{"compound": "ZnCd3STe3", "space_group": "R3m", "system": "(11-20)-plane biaxial strain: +1.5%", "method": "r²SCAN", "lowest zone-centre optic mode frequency (negative when imaginary) [cm^-1]": 25.80}
{"compound": "NiPtSi", "space_group": "P42/mmc", "method": "LDA", "enthalpy of formation [eV/atom]": -0.58}
{"compound": "Er2SbO2", "space_group": "I4/mmm", "method": "PBEsol+SOC", "total magnetic moment per atom [Bohr magnetons per atom]": 1.09}
{"compound": "LaKO2", "space_group": "P63/mmc", "method": "LDA", "enthalpy of formation [eV/atom]": -2.91}
{"compound": "GaN", "space_group": "R3m", "system": "(0001)-plane biaxial strain: -0.8%", "method": "DD-PBE0", "theoretical band gap Eg [eV]": 3.30, "lab value": "unstrained GaN (P63mc): band gap 3.39 eV (300 K)"}
{"compound": "BiAg3Se4", "space_group": "C2/m", "method": "PET-OMAD-S (machine-learned potential)", "remark": "without LO-TO splitting", "highest optical phonon frequency at Γ [cm^-1]": 195}
{"compound": "Mo2IrRh", "space_group": "P4/mmm", "method": "revTPSS", "remark": "doubtful: it includes the strain energy of another functional's geometry", "ΔE_mix vs. P4/mmm MoIr and P4/mmm MoRh [meV atom⁻¹]": -5.223}
{"compound": "zinc-blende AlP", "space_group": "F-43m", "system": "+1.5% shear strain between [110] and [001]", "method": "r²SCAN", "static dielectric constant": 9.5, "lab value": "unstrained AlP (F-43m): static permittivity 9.8 (300 K)"}
{"compound": "Na6OSI2", "space_group": "Fm-3m", "method": "GGA-PBEsol", "electron effective mass [m_0]": 0.26}
{"compound": "Ba2HfZrO6", "space_group": "P4/mmm", "method": "PET-OMat-S (machine-learned potential)", "orientation-averaged phonon thermal conductivity at 300 K [W/m-K]": 5.882, "lattice thermal conductivity perpendicular to the c axis at 300 K [W/m-K]": 5.605, "κL along the c axis at 300 K [W/m-K]": 6.436, "isotropic average of the lattice thermal conductivity tensor at 300 K in the absence of isotopic disorder [W/m-K]": 5.908}
{"compound": "Hf4SiC2S", "space_group": "P-6m2", "method": "AM05", "volume per atom [Å³ per atom]": 14.8}
{"compound": "GaCoMn2", "space_group": "F-43m", "method": "HSE", "remark": "doubtful; without LO-TO splitting", "highest optical phonon frequency at Γ [cm^-1]": 246}
{"compound": "Cd4MgTeS4", "space_group": "Imm2", "method": "PET-OMat-S (machine-learned potential)", "vt (polycrystal) [km/s]": 1.935, "θD from the mean sound velocity [K]": 214.7}
{"compound": "CuCNSe", "space_group": "P63mc", "method": "GGA-PBEsol", "remark": "without LO-TO splitting", "highest optical phonon frequency at Γ [cm^-1]": 2181}
{"compound": "PtF4", "space_group": "Fdd2", "method": "GGA-PBEsol", "static dielectric constant": 5.0}
{"compound": "BeTe", "space_group": "F-43m", "method": "r²SCAN", "orientation-averaged phonon thermal conductivity at 300 K [W/m-K]": 78.70, "isotropic average of the lattice thermal conductivity tensor at 300 K in the absence of isotopic disorder [W/m-K]": 159.9}